DFT results

DFT-r2SCAN predicts that LaNi$_{5}$P$_{3}$ (Cmcm) has an intensity reflection coefficient at 450 nm of 44 %, an intensity reflection coefficient at 550 nm of 48 %, an intensity reflection coefficient at 633 nm of 52 % and an intensity reflection coefficient at 650 nm of 52 %. DFT-r2SCAN gives BaSrAuGe$_{2}$Si (Fmmm) an intensity reflection coefficient at 450 nm of 40 %, an intensity reflection coefficient at 550 nm of 45 %, an intensity reflection coefficient at 633 nm of 44 % and an intensity reflection coefficient at 650 nm of 43 %. DFT-r2SCAN predicts that Ni3P (Cmcm) has an intensity reflection coefficient at 450 nm of 45 %, an intensity reflection coefficient at 550 nm of 51 %, an intensity reflection coefficient at 633 nm of 56 % and an intensity reflection coefficient at 650 nm of 57 %. DFT-r2SCAN predicts that BaRh$_{2}$Cu (R-3m) has an intensity reflection coefficient at 450 nm of 57 %, an intensity reflection coefficient at 550 nm of 57 %, an intensity reflection coefficient at 633 nm of 51 % and an intensity reflection coefficient at 650 nm of 51 %. DFT-r2SCAN gives Ba$_{2}$In$_{2}$Sn (C2/m) an intensity reflection coefficient at 450 nm of 46 %, an intensity reflection coefficient at 550 nm of 44 %, an intensity reflection coefficient at 633 nm of 46 % and an intensity reflection coefficient at 650 nm of 46 %. DFT-r2SCAN predicts that Ta2MoGa (P4/mmm) has an intensity reflection coefficient at 450 nm of 56 %, an intensity reflection coefficient at 550 nm of 54 %, an intensity reflection coefficient at 633 nm of 55 % and an intensity reflection coefficient at 650 nm of 56 %. DFT-r2SCAN predicts that ScMgAg (I4mm) has an intensity reflection coefficient at 450 nm of 41 %, an intensity reflection coefficient at 550 nm of 51 %, an intensity reflection coefficient at 633 nm of 48 % and an intensity reflection coefficient at 650 nm of 49 %. r²SCAN+rVV10 gives BaAuBi (I4$_{1}$md) an intensity reflection coefficient at 450 nm of 43 %, an intensity reflection coefficient at 550 nm of 43 %, an intensity reflection coefficient at 633 nm of 56 % and an intensity reflection coefficient at 650 nm of 56 %. DFT-r2SCAN gives Ca$_{2}$Au$_{3}$As (Fmmm) an intensity reflection coefficient at 450 nm of 44 %, an intensity reflection coefficient at 550 nm of 52 %, an intensity reflection coefficient at 633 nm of 53 % and an intensity reflection coefficient at 650 nm of 55 %. DFT-r2SCAN gives Hf$_{2}$ZrNi (P4/mmm) an intensity reflection coefficient at 450 nm of 50 %, an intensity reflection coefficient at 550 nm of 62 %, an intensity reflection coefficient at 633 nm of 61 % and an intensity reflection coefficient at 650 nm of 62 %. DFT-r2SCAN gives Zr2P3S (P4mm) an intensity reflection coefficient at 450 nm of 50 %, an intensity reflection coefficient at 550 nm of 54 %, an intensity reflection coefficient at 633 nm of 52 % and an intensity reflection coefficient at 650 nm of 51 %. DFT-r2SCAN predicts that Mg2Pt9Bi (P4/mmm) has an intensity reflection coefficient at 450 nm of 61 %, an intensity reflection coefficient at 550 nm of 64 %, an intensity reflection coefficient at 633 nm of 64 % and an intensity reflection coefficient at 650 nm of 64 %. DFT-r2SCAN gives HfNiPdAl (P63mc) an intensity reflection coefficient at 450 nm of 46 %, an intensity reflection coefficient at 550 nm of 40 %, an intensity reflection coefficient at 633 nm of 37 % and an intensity reflection coefficient at 650 nm of 39 %. DFT-r2SCAN predicts that Ca$_{3}$Rh$_{2}$Sb$_{3}$ (Cmcm) has an intensity reflection coefficient at 450 nm of 36 %, an intensity reflection coefficient at 550 nm of 42 %, an intensity reflection coefficient at 633 nm of 46 % and an intensity reflection coefficient at 650 nm of 47 %. DFT-r2SCAN predicts that TiNi$_{2}$Zn (Fm-3m) has an intensity reflection coefficient at 450 nm of 47 %, an intensity reflection coefficient at 550 nm of 58 %, an intensity reflection coefficient at 633 nm of 51 % and an intensity reflection coefficient at 650 nm of 50 %. DFT-r2SCAN gives RhPdAl2 (P4/mmm) an intensity reflection coefficient at 450 nm of 31 %, an intensity reflection coefficient at 550 nm of 47 %, an intensity reflection coefficient at 633 nm of 55 % and an intensity reflection coefficient at 650 nm of 57 %. DFT-r2SCAN gives CaAg$_{6}$Al$_{6}$ (Immm) an intensity reflection coefficient at 450 nm of 67 %, an intensity reflection coefficient at 550 nm of 67 %, an intensity reflection coefficient at 633 nm of 68 % and an intensity reflection coefficient at 650 nm of 69 %. DFT-r2SCAN predicts that ordered Mg$_{0.5}$Zn$_{4.5}$Ag (P6/mmm) has an intensity reflection coefficient at 450 nm of 82 %, an intensity reflection coefficient at 550 nm of 78 %, an intensity reflection coefficient at 633 nm of 77 % and an intensity reflection coefficient at 650 nm of 76 %. DFT-r2SCAN gives Y$_{3}$ThP$_{4}$ (Cmmm) an intensity reflection coefficient at 450 nm of 35 %, an intensity reflection coefficient at 550 nm of 33 %, an intensity reflection coefficient at 633 nm of 33 % and an intensity reflection coefficient at 650 nm of 32 %. DFT-r2SCAN predicts that Ca$_{4}$Pd$_{3}$ (C2/m) has an intensity reflection coefficient at 450 nm of 36 %, an intensity reflection coefficient at 550 nm of 48 %, an intensity reflection coefficient at 633 nm of 62 % and an intensity reflection coefficient at 650 nm of 64 %. DFT-r2SCAN predicts that Ba$_{3}$Zn$_{2}$Ga$_{2}$ (C2/m) has an intensity reflection coefficient at 450 nm of 43 %, an intensity reflection coefficient at 550 nm of 48 %, an intensity reflection coefficient at 633 nm of 55 % and an intensity reflection coefficient at 650 nm of 56 %. DFT-r2SCAN gives LaScIr$_{4}$ (F-43m) an intensity reflection coefficient at 450 nm of 71 %, an intensity reflection coefficient at 550 nm of 65 %, an intensity reflection coefficient at 633 nm of 72 % and an intensity reflection coefficient at 650 nm of 72 %. r²SCAN+rVV10 gives CaLa$_{3}$N (Pm-3m) an intensity reflection coefficient at 450 nm of 46 %, an intensity reflection coefficient at 550 nm of 56 %, an intensity reflection coefficient at 633 nm of 66 % and an intensity reflection coefficient at 650 nm of 64 %. DFT-r2SCAN predicts that AgAu$_{6}$Al$_{2}$ (C2/m) has an intensity reflection coefficient at 450 nm of 72 %, an intensity reflection coefficient at 550 nm of 78 %, an intensity reflection coefficient at 633 nm of 80 % and an intensity reflection coefficient at 650 nm of 80 %.